Computed values

Ti4S5Te3 (P3m1), +1.2% uniaxial strain along [11-20] by r2SCAN+D3(BJ) => volume 22.4 Å³ per atom